| compound | symmetry | system | theory | remark | ionization potential [eV] | expt. |
|---|---|---|---|---|---|---|
| rutile ZnF2 | P42/mnm | (110) surface, 6.7 Å film | PBE | - | 8.34 | - |
| NaInS2 | R-3m | (11-20) slab, 7.6 Å film | PBEsol | - | 5.69 | - |
| vacancy-ordered double perovskite Cs2TeCl6 | Fm-3m | (111) surface, 18.1 Å film | PBEsol | - | 6.06 | - |
| indium(III) nitride | - | (11-20) slab, 7.1 Å film | r2SCAN | - | 5.53 | - |
| rhombohedral LN | R3c | (11-20) slab, 10.3 Å film | PBE | - | 6.92 | - |
| beta-germanium(IV) nitride | P63/m | (0001) slab, 4.7 Å film | PBE | - | 6.11 | - |
| Sb2OS2 | C2/m | sheet, 2 layers | HSE06@PBE | - | 5.76 | - |
| ordered PbSe0.25S0.75 | - | 2D form | LDA | doubtful | 6.90 | - |
| CdPbSeTe | P3m1 | (11-20) slab, 6.9 Å film | PBE | - | 4.83 | - |
| ordered Sr0.5Ca0.5TiO3 | I-42m | (1 0 0) slab, 8.2 Å film | PBEsol | - | 5.88 | - |
| ordered Si0.5Sn0.5 | Cm | (0 1 0) slab, 8.4 Å film, hydrogen-capped | PBEsol | - | 4.55 | - |
| Zn2PbGeO4 | - | 2D form | HSEsol | doubtful | 5.09 | - |
| ordered Sn0.5Ge0.5 | P3m1 | (11-20) slab, 6.5 Å film, hydrogen-capped | PBEsol | - | 4.63 | - |
| body-centered tetragonal zinc(II) oxide | - | (1 0 0) slab, 11.0 Å film | PBEsol | - | 5.72 | ZnO (P63mc): ionisation energy 8 eV (approximate) |
| wurtzite zinc sulphide | - | (10-10) slab, 9.8 Å film | optB86b-vdW | - | 6.09 | ZnS (phase not stated): ionisation energy 7.5 eV (photothreshold) |
| rocksalt lithium chloride | - | (1 1 0) slab, 3.6 Å film | HSE06@PBE | - | 8.12 | - |
| ordered YSc0.5In0.5N2 | I4/mmm | (1 0 0) slab, 7.2 Å film | PBE0 | - | 4.32 | - |
| InTe | C2/m | (110) surface, 8.3 Å film | r2SCAN+rVV10 | - | 5.39 | - |
| GST124 | R3m | 2D form, 2 layers | r2SCAN | doubtful | 4.18 | - |
| ordered AlAs0.5Sb0.5 | R3m | (11-20) slab, 18.7 Å film | PBEsol | - | 4.87 | - |
| CuPt-type GaAs0.5Sb0.5 | - | (11-20) slab, 4.2 Å film | r2SCAN | - | 5.22 | - |
| InGaAlP3 | Imm2 | (0 1 0) slab, 6.0 Å film | PBE | - | 5.33 | - |
| thortveitite-type lutetium pyrosilicate | - | (1 1 0) slab, 10.6 Å film | PBEsol | - | 6.65 | - |
| ordered In0.5Al0.5P | R3m | (11-20) slab, 8.0 Å film | LDA | - | 5.66 | - |
| In5As4Sb | I-4m2 | (100) surface, 6.6 Å film | LDA | - | 4.84 | - |
| Sb2SeTe2 | R3m | 2D form, 1 layer | r2SCAN+rVV10 | doubtful | 5.03 | - |
| ordered In0.5Ga0.5S | - | neutral gallium vacancy in a sheet, 36-atom cell | HSE06 | doubtful | 6.56 | - |
| SnPtSe4 | C2/m | 2D form, 1 layer | r2SCAN+D3(BJ)-ATM | - | 5.75 | - |
| ordered Ga0.8Al0.2As | Imm2 | (1 0 0) slab, 6.0 Å film | HSE06@PBE | - | 5.43 | - |
| zinc-blende CdSe | F-43m | (110) surface, 6.6 Å film | HSE06 | - | 6.23 | CdSe (phase not stated): ionisation energy 6.62 eV (single crystal, (110) face, 1x1 surface) |
| In2PSb | P3m1 | (11-20) surface, 6.7 Å film | HSE06 | - | 5.40 | - |
| α-Ga2O3 | R-3c | (0001) surface, 6.7 Å film | rSCAN | - | 7.70 | - |